orthorhombic Rh<sub>5</sub>Ni (Cmmm) (same cell size and shape as Rh<sub>5</sub>Pt) was studied in SevenNet-0 (machine-learned potential), where its G<sub>VRH</sub> equals 61.45 GPa, its aggregate Young's modulus Y (VRH) equals 167.3 GPa, its ν<sub>VRH</sub> equals 0.362, its isotropic aggregate V<sub>P</sub> equals 5.088 km s⁻¹, its shear sound speed (polycrystalline) equals 2.369 km s⁻¹ and its Debye characteristic temperature from elastic data equals 325.8 K.
Within r²SCAN, CaPtO3 (Cmcm) is found to have a G<sub>VRH</sub> of 80.11 GPa, an aggregate Young's modulus Y (VRH) of 207.7 GPa, a ν<sub>VRH</sub> of 0.296, an isotropic aggregate V<sub>P</sub> of 5.822 km s⁻¹ and a shear sound speed (polycrystalline) of 3.132 km s⁻¹.
Within PET-MAD-S 1.6 (machine-learned potential), triclinic Li<sub>2</sub>AgAuSb<sub>4</sub> (P1) is found to have a G<sub>VRH</sub> of 9.63 GPa, an aggregate Young's modulus Y (VRH) of 24.58 GPa, a ν<sub>VRH</sub> of 0.276, an isotropic aggregate V<sub>P</sub> of 2.161 km s⁻¹, a shear sound speed (polycrystalline) of 1.202 km s⁻¹ and a Debye characteristic temperature from elastic data of 136.1 K.
Within PET-OMat-S (machine-learned potential), hexagonal ordered Sc<sub>1.5</sub>Ga<sub>0.5</sub>N (P6<sub>3</sub>/mmc) is found to have a G<sub>VRH</sub> of 83.76 GPa, an aggregate Young's modulus Y (VRH) of 203.9 GPa, a C11 of 250.8 GPa, a C12 of 72.88 GPa, a C13 of 51.54 GPa and a C33 of 231.4 GPa.
Within PET-MAD-S 1.6 (machine-learned potential), rhombohedral ordered Hg<sub>0.2</sub>Zn<sub>0.8</sub>S<sub>0.2</sub>Se<sub>0.8</sub> (R3m) is found to have a G<sub>VRH</sub> of 26.06 GPa, an aggregate Young's modulus Y (VRH) of 68.18 GPa, a C11 of 96.41 GPa, a C12 of 39.31 GPa, a C13 of 36.46 GPa and a C33 of 116.5 GPa.
rhombohedral Pb<sub>4</sub>MgSe<sub>4</sub>Te (R3m) was studied in PET-OMAD-S (machine-learned potential), where its G<sub>VRH</sub> equals 22.56 GPa, its aggregate Young's modulus Y (VRH) equals 58.37 GPa, its ν<sub>VRH</sub> equals 0.293, its isotropic aggregate V<sub>P</sub> equals 3.157 km s⁻¹, its shear sound speed (polycrystalline) equals 1.707 km s⁻¹ and its Debye characteristic temperature from elastic data equals 187.2 K.
Within PET-OMat-S (machine-learned potential), monoclinic Ir<sub>8</sub>AgAu (P2/m) is found to have a G<sub>VRH</sub> of 114.0 GPa, an aggregate Young's modulus Y (VRH) of 298.0 GPa, a ν<sub>VRH</sub> of 0.307, an isotropic aggregate V<sub>P</sub> of 4.494 km s⁻¹, a shear sound speed (polycrystalline) of 2.370 km s⁻¹ and a Debye characteristic temperature from elastic data of 319.3 K.
Y4CoTe3 (Cmmm) was studied in SevenNet-l3i5 (machine-learned potential), where its G<sub>VRH</sub> equals 21.67 GPa, its aggregate Young's modulus Y (VRH) equals 57.07 GPa, its ν<sub>VRH</sub> equals 0.317, its isotropic aggregate V<sub>P</sub> equals 3.720 km s⁻¹, its shear sound speed (polycrystalline) equals 1.927 km s⁻¹ and its Debye characteristic temperature from elastic data equals 210.6 K.
Within LDA, hexagonal RbPbBi (P6<sub>3</sub>mc) is found to have a G<sub>VRH</sub> of 11.85 GPa, an aggregate Young's modulus Y (VRH) of 30.57 GPa, a C11 of 40.47 GPa, a C12 of 20.51 GPa and a C13 of 16.86 GPa.
Within PET-OMat-S (machine-learned potential), monoclinic Ca<sub>2</sub>Pd<sub>2</sub>Sn<sub>3</sub>Pb (Cm) is found to have a G<sub>VRH</sub> of 17.53 GPa, an aggregate Young's modulus Y (VRH) of 47.31 GPa, a ν<sub>VRH</sub> of 0.350, an isotropic aggregate V<sub>P</sub> of 3.226 km s⁻¹, a shear sound speed (polycrystalline) of 1.551 km s⁻¹ and a Debye characteristic temperature from elastic data of 179.0 K.
Within EAM (force field), WPt4Ag3 (I4/mmm) is found to have a G<sub>VRH</sub> of 42.19 GPa, an aggregate Young's modulus Y (VRH) of 116.8 GPa, a C11 of 212.5 GPa, a C12 of 157.3 GPa, a C13 of 151.4 GPa and a C33 of 185.6 GPa.
orthorhombic BaAgNaSe<sub>2</sub> (Cmme) (same cell size and shape as BaAgCuSe<sub>2</sub>) was studied in SevenNet-l3i5+D3(BJ) (machine-learned potential), where its G<sub>VRH</sub> equals 17.86 GPa, its aggregate Young's modulus Y (VRH) equals 48.97 GPa, its ν<sub>VRH</sub> equals 0.371, its isotropic aggregate V<sub>P</sub> equals 3.813 km s⁻¹, its shear sound speed (polycrystalline) equals 1.729 km s⁻¹ and its Debye characteristic temperature from elastic data equals 202.1 K.
monoclinic Ag<sub>7</sub>Co<sub>3</sub> (C2/m) was studied in PET-OMat-S (machine-learned potential), where its G<sub>VRH</sub> equals 30.11 GPa, its aggregate Young's modulus Y (VRH) equals 82.26 GPa, its ν<sub>VRH</sub> equals 0.366, its isotropic aggregate V<sub>P</sub> equals 3.815 km s⁻¹, its shear sound speed (polycrystalline) equals 1.755 km s⁻¹ and its Debye characteristic temperature from elastic data equals 234.5 K.
tetragonal Pt<sub>2</sub>AuAl (P4/mmm) was studied in EAM (force field) (remark: doubtful: it relaxed to a cell whose proportions differ from the given one's by over 8%), where its G<sub>VRH</sub> equals 44.49 GPa, its aggregate Young's modulus Y (VRH) equals 124.5 GPa, its C11 equals 281.4 GPa, its C12 equals 162.0 GPa, its C13 equals 185.6 GPa and its C33 equals 231.1 GPa.
Within SevenNet-0 (machine-learned potential), monoclinic Hf<sub>4</sub>Pt<sub>3</sub>Co (Pm) is found to have a G<sub>VRH</sub> of 26.73 GPa, an aggregate Young's modulus Y (VRH) of 75.94 GPa, a ν<sub>VRH</sub> of 0.420, an isotropic aggregate V<sub>P</sub> of 3.545 km s⁻¹, a shear sound speed (polycrystalline) of 1.313 km s⁻¹ and a Debye characteristic temperature from elastic data of 168.8 K.
Within MACE-MPA-0 (machine-learned potential), ZrCuAl (Imma) is found to have a G<sub>VRH</sub> of 65.03 GPa, an aggregate Young's modulus Y (VRH) of 167.3 GPa, a ν<sub>VRH</sub> of 0.286, an isotropic aggregate V<sub>P</sub> of 5.932 km s⁻¹, a shear sound speed (polycrystalline) of 3.245 km s⁻¹ and a Debye characteristic temperature from elastic data of 424.9 K.